Computed values

compound & space group & case & functional & remark & result \\
\hline
amorphous In-Zn oxide (In:Zn = 5:1) & - & In atom (bonded to 5 O; 3.22 Å from the defect) at interstitial H (charge -1; as H on metal; nearest metals In at 1.9 Å, In at 2.0 Å, In at 2.8 Å, Zn at 3.0 Å and In at 3.2 Å) & HSE06 on r2SCAN geometries & such values missed their lab check, which had only other elements; a learned potential made the glass; usually not the lowest form at this charge; includes a lasting rearrangement of the glass & ¹¹⁵In quadrupolar coupling constant C_Q -285 MHz \\
monoclinic O$_2$Zr & - & Au$_\text{Zr}$ defect, spin-polarized, total moment 0 μB at charge state -1 and 1 μB at charge state -2 & DFT-r2SCAN & from an extrapolated curve; such barriers missed their lab check, and real ones can be far lower & classical electron capture barrier at charge -1 from the configuration coordinate diagram 0.03 eV \\
amorphous mixed oxide of indium, gallium and zinc in the atomic proportions 5:1:6 & - & O atom (bonded to 2 Ga and 1 Zn at 1.81 to 1.95 Å), defect-free quenched configuration #7 & r2SCAN with semicore states & such values missed their lab check; a learned potential made the glass & nuclear quadrupole coupling constant C_Q of ¹⁷O 5.43 MHz \\
amorphous In-Ga-Zn oxide (In:Ga:Zn = 5:1:3) & - & mean spectrum of 8 random O atoms, defect-free, quenched sample 5, 1 eV broadening, energy scale calibrated to ZnO's measured peak & r2SCAN with a full core hole & such values missed their lab check; a learned potential made the glass & O K-edge onset energy (σ = 0.25 Mb) 531.74 eV; normalized first moment of the O K-edge XAS spectrum over 528–548 eV 538.50 eV; O K-edge absorption peak energy (single peak) 534.7 eV \\
Y_Hf at the 180° domain wall on (010) in polar orthorhombic HfO$_2$ (space group Pca2_1) & - & with the tetragonal pattern reversed and the polar layers in register, which is locally Pbca, at -2% biaxial strain across the polar axis, charge -1, defect at (0, 0, 0) of the non-polar parent's cell, one defect per 52 Å² of wall, wall moving with oxygen crossing the cation plane & PBEsol on r2SCAN+rVV10 geometries & not checked against measurements & ΔE‡ for motion of the undefected domain wall, same area of wall 0.724 eV \\
monoclinic HfO2 & P21/c & Lu on Hf's site next to Ti on Hf's site, in its lowest form at each charge & HSEsol & the supercell may bias an open shell's anisotropy; not checked against measurements & slope of the defect formation energy versus biaxial strain in the (001) plane (tensile positive) for charge state 0 -6 meV/%; slope of defect formation energy vs. axial tensile strain, uniaxial stress in the [100] direction, q = 0 -21 meV/% \\
BH3 adsorbed on bare cubic TaN(100), distorted & - & coverage 0.65 per nm², intact & RPBE & the same calculation in r2SCAN+rVV10 missed its lab check; the thin slab distorts; counts from the monomer, though the vapour can be largely dimers; the surface is metastable, as it has a lower form & ΔE$_{ads}$ (negative means binding) -2.11 eV \\
a free-standing (110) film of 6 cation layers cut from rutile (P42/mnm) TiO2 & - & 2×1 cell, bare, doped with 2 N for O and 1 O vacancy per 38 Å² cell, dopants in the middle layers & r2SCAN on r2SCAN+rVV10 geometries & not checked against measurements & N solution energy E$_{sol}$ (NH$_3$ as source, H$_2$O as by-product) 2.909 eV per N; absolute change in vacuum-level offset upon doping 0.20 eV \\
initially clean Mo(110) with 3.6 N atoms added per nm² & - & recoil ejection of MoN from the surface, MoN kicked as a unit along the outward surface normal, shared ligands included, bound by 10 Mo-Mo and 2 N-Mo bonds, Mo 1.08 Å below the topmost atom, 0.84 nm² supercell, T = 0 K, one 10.93 eV recoil trajectory & r2SCAN molecular dynamics & - & potential energy gained by the system at time 134.97 fs 8.63 eV; potential energy gained by the system at time 199.18 fs 8.51 eV; potential energy gained by the system at time 232.86 fs 9.02 eV \\
fluorinated α-Al$_2$O$_3$(0001), θ(F) = 15.3 nm⁻² & - & ligand transfer F* + AlCl2(CH3) → Cl* + AlFCl(CH3), which hands Cl to a top Al atom (originally bonded to 3 O and 3 F), surface unit cell of 1.37 nm² & ωB97M-V//r2SCAN+rVV10 & not checked against measurements; a surface atom is also pulled from its site & reaction energy to the adsorbed products, referenced to the separated reactants, excluding desorption 0.71 eV \\
rhombohedral perovskite AlLaO$_3$ & - & C$_\text{La}$ defect & DFT-r2SCAN & - & Bader charge on C for defect charge state q = +1 2.30 e; Bader charge on C for defect charge state q = -1 1.12 e; Bader charge on C for defect charge state q = -2 0.38 e; Bader charge on C for defect charge state q = -3 -0.09 e \\
amorphous mixed oxide of indium, gallium and zinc in the atomic proportions 3:1:1 & - & In atom (bonded to 5 O; 3.48 Å from the defect) at an O vacancy holding one H (charge +1; as H on metal; the missing O was bonded to 1 In and 2 Ga; nearest metals Ga at 1.9 Å, Ga at 2.2 Å, In at 2.8 Å, In at 3.4 Å and In at 3.5 Å) & HSE06 on r2SCAN geometries & such values missed their lab check, which had only other elements; a learned potential made the glass & ¹¹⁵In quadrupolar coupling constant C_Q 181 MHz \\
RuO$_4$ adsorbed on CO-precovered Ru(10$\bar{1}$5) with 8.9 CO per nm² & - & 1.35 nm² surface supercell & r2SCAN+rVV10//rev-vdW-DF2 & the same calculation in rev-vdW-DF2 missed its lab check on clean surfaces; the layer rearranges into a higher form than its reference, and a lower one may exist; the search may have missed a lower arrangement of the layer & binding energy to the surface (negative if bound) -5.11 eV \\
metal-ferroelectric-metal stack of (001)-oriented P4mm BaTiO$_3$ and Pt(001) electrodes at zero bias & - & 17 cation monolayers, TiO$_2$ terminal planes, fcc Pt electrodes at the film's in-plane lattice, atomically sharp monodomain model, top-interface terminating cations all swapped for Hf, P↑ (toward the top interface) & PBEsol with a finer k-mesh on r2SCAN+rVV10 geometries & the same calculation in HSE06 missed its lab check; a band edge may be pinned at the Fermi level & electron barrier Φ$_e$ at the interface with negative bound polarization charge 0.24 eV; electron barrier height for polarization directed toward the interface 0.44 eV; Φ$_p$ (P pointing away from the interface) 1.59 eV; Schottky barrier for holes Φ$_{Bp}$ (P toward the contact) 1.39 eV \\
gaseous MoF3Cl & - & name: chlorotrifluoromolybdenum & G0W0@ωB97X-D3(BJ)//ωB97X-D3(BJ) & not checked against measurements & BE of occupied level 7 (levels counted from the highest, degeneracies grouped) 16.1 eV; BE of occupied level 8 (levels counted from the highest, degeneracies grouped) 16.8 eV; BE of occupied level 9 (levels counted from the highest, degeneracies grouped) 16.9 eV; BE of occupied level 10 (levels counted from the highest, degeneracies grouped) 17.3 eV; BE of occupied level 11 (levels counted from the highest, degeneracies grouped) 25.3 eV; BE of occupied level 12 (levels counted from the highest, degeneracies grouped) 36.5 eV \\
2H-MoTe2 (P63/mmc) with Si on 2.08% of the Te sites (5.4×10²⁰ cm⁻³) & - & bulk layered crystal, periodic array of neutral dopants, at the undoped r2SCAN+rVV10 lattice, no spin-orbit coupling & TASK on r2SCAN+rVV10 geometries & not checked against measurements & height of the K conduction valley above the conduction band minimum, undoped host 0.027 eV; doping-induced change in the separation of the K conduction valley from the CB minimum 0.010 eV; energy of the K valence-band valley below the valence-band maximum in the undoped host 0.038 eV; Δ depth of the K valence valley below the valence band edge, doped vs. undoped 0.014 eV \\
amorphous In-Ga-Zn oxide (In:Ga:Zn = 3:1:2) & - & mean spectrum of 8 random O atoms, defect-free, quenched sample 5, 1 eV broadening, energy scale calibrated to ZnO's measured peak & r2SCAN with half a core hole & not checked against measurements; a learned potential made the glass & cross section at the 1st of 2 maxima in the O K-edge NEXAFS spectrum 0.96 Mb; O K-edge absorption cross section at the 2nd of 2 peaks 0.98 Mb \\
single-atom C on monolayer h-BN & - & - & r2SCAN+rVV10 & - & minimum adatom–B distance at the TS of the lowest-barrier hop 1.53 Å; transition-state height above the clean surface's topmost atom, for the lowest-barrier hop 1.63 Å; Bader partial charge at the lowest-barrier hop's transition state -0.49 e; magnitude of the adatom's Hirshfeld spin moment at the transition state of the lowest-barrier hop 0.00 μ_B \\
4H-SiC(000-1), with one H on each top C atom, after replacing 12.2 H per nm² by Br & - & removal of one surface atom as SiBr4(g), 0.98 nm² cell & rev-vdW-DF2//r2SCAN+rVV10 & not checked against measurements; a rebuilt layer, which a real surface needn't reach; an upper bound; on the hexagonally stacked one of this polytype's two terraces & energy required for removal at the least strongly held site found, any ligands being taken from the surface -0.59 eV \\
indium gallium oxide (amorphous, 1 In per 5 Ga) & - & Ga atom (bonded to 4 O at 1.77 to 1.87 Å), defect-free quenched configuration #6 & r2SCAN with semicore states & such values missed their lab check; a learned potential made the glass & C_Q(⁷¹Ga) -16.1 MHz \\
amorphous mixed oxide of indium, gallium and zinc in the atomic proportions 2:1:2 & - & O atom (bonded to 3 In and 1 Zn; 3.21 Å from the defect) (the higher in coupling of 2 such) at an O vacancy with one H 2.2 Å away (charge -1; as H on metal; the missing O was bonded to 2 In and 1 Zn; the metals nearest to the vacant site are Zn at 1.7 Å, In at 2.0 Å, In at 2.4 Å, Zn at 2.9 Å and Ga at 3.5 Å) & LAK on r2SCAN geometries & such values missed their lab check; a learned potential made the glass; metals trap two of the electrons, and in HSE06 such forms are almost never as stable as charge +1 & nuclear quadrupole coupling constant C_Q of ¹⁷O 2.61 MHz \\
BaTiO$_3$ perovskite, Ba site shared with 1 La and 1 K per 8 formula units & - & lowest-energy configuration found, relaxed to zero stress, space group Cm & HSE06 on r2SCAN+rVV10 geometries & not checked against measurements & calculated band gap E$_g$ 3.76 eV \\
the reaction IrCp(CO)2* → Ir(cyclo[CCHCHCHCH])(CO)2* + H* on Ir(111) precovered with 1.9 (Cp) per nm² & - & 1.61 nm² cell & RPBE//rev-vdW-DF2 & an adsorbate's ring lies on the surface, and has nearly left its metal; the layer has a lower arrangement that the search missed & forward barrier E$_a$,fwd, referenced to the adsorbed reactant 0.53 eV \\
beta-N$_4$Si$_3$ & P6$_3$/m & Na$_\text{i}$ defect, q = +1, defect density 1×10²⁰ cm⁻³, without phonon-carrier scattering, orientational average & r2SCAN + T-matrix and Boltzmann transport & this method missed its lab check on dopants that give free carriers; the defect's scattering is probably a little low; this method makes the pure crystal's conductivity far too high; a defect's relative effect may be much too large; rough, as an atom is too loosely held to be harmonic & decrease in the lattice contribution to the thermal conductivity at 300 K 27 % \\